Calculated properties

compound & space group & case & method & surface energy σ [J m-2] \\
\hline
orthorhombic Ga4AsP3(1 1 1) surface & Amm2, orthorhombic & - & r2SCAN+rVV10 & 1.2 \\
Hg8Cd7RhO16 & C2/m & (120) surface & r²SCAN & 0.5 \\
cubic Sc6Ga2N(1 1 1) surface & Fm-3m, cubic & - & r²SCAN & 1.3 \\
trigonal PdAu2Te6(2-1-11) surface & P-31m, trigonal & - & r2SCAN+rVV10 & 0.4 \\